When intermetallic Ni3InGa2 (#191) is calculated with r2SCAN, the density is 8.06 g/cm³, the E_hull (compound itself excluded from the hull) is -2 meV per atom, the cohesive energy is 4.00 eV atom⁻¹ and the density of states at the Fermi level is 0.44 per eV per atom. We ran r2SCAN on TiFeB6 (Pmn21) and found that its density is 4.56 g/cm³, its E_hull (compound itself excluded from the hull) is 33 meV per atom, its cohesive energy is 6.26 eV atom⁻¹ and its density of states at the Fermi level is 0.17 per eV per atom. We ran r2SCAN+rVV10 on Bi2ThO4I2 (#139) and found that its density is 8.41 g/cm³, its E_hull (compound itself excluded from the hull) is 26 meV per atom and its cohesive energy is 4.98 eV atom⁻¹. We ran LDA on Mg2HfTi2CN4 (R3m) and found that its density is 6.49 g/cm³, its E_hull (compound itself excluded from the hull) is 88 meV per atom and its density of states at the Fermi level is 0.08 per eV per atom. When Ba2Ac2GeS3 (#51) is calculated with r2SCAN+rVV10, the density is 5.83 g/cm³, the E_hull (compound itself excluded from the hull) is 27 meV per atom, the cohesive energy is 5.21 eV atom⁻¹ and the density of states at the Fermi level is 0.13 per eV per atom. We ran r2SCAN on intermetallic W2Ni7Pd (#12) and found that its density is 12.41 g/cm³, its E_hull (compound itself excluded from the hull) is 39 meV per atom, its cohesive energy is 5.29 eV atom⁻¹ and its density of states at the Fermi level is 0.85 per eV per atom. We ran r2SCAN+U on VAsO3 (Pnma) and found that its density is 5.31 g/cm³ and its E_hull (compound itself excluded from the hull) is 106 meV per atom. We ran r2SCAN on the lithium silver calcium fluoride LiAg24Ca7F48 (#8) and found that its density is 5.02 g/cm³, its E_hull (compound itself excluded from the hull) is 67 meV per atom and its cohesive energy is 3.61 eV atom⁻¹. We ran r2SCAN on PdAl2F8 (C2/m) and found that its density is 3.64 g/cm³, its E_hull (compound itself excluded from the hull) is 48 meV per atom and its cohesive energy is 4.82 eV atom⁻¹. When intermetallic YRh3 (#194) is calculated with r2SCAN, the density is 9.65 g/cm³, the E_hull (compound itself excluded from the hull) is -18 meV per atom, the cohesive energy is 5.71 eV atom⁻¹ and the density of states at the Fermi level is 0.81 per eV per atom. When intermetallic Nb3Co2Au3 (#123) is calculated with r2SCAN, the density is 12.82 g/cm³, the E_hull (compound itself excluded from the hull) is 27 meV per atom, the cohesive energy is 4.99 eV atom⁻¹ and the density of states at the Fermi level is 0.56 per eV per atom. We ran PBEsol on MgTi3V2Si2O16 (#12) and found that its density is 3.51 g/cm³ and its E_hull (compound itself excluded from the hull) is 82 meV per atom.